According to PET-MAD-S 1.6 (machine-learned potential), Cd3MgS2Te2 (Pmm2, orthorhombic) has a mean atomic volume of 29.4 A^3/atom.

According to GGA-PBEsol, YAu2SnAl (P4/nmm, tetragonal) has a computed E_gap of 0.00 eV.

At the r²SCAN level, Li4AlGa3O8 (P1, triclinic) shows an electron band mass of 0.44 m_e.

At the GGA-PBEsol level, Mg4La4BiP3O2 (Amm2, orthorhombic) shows an E_f of -1.47 eV per atom.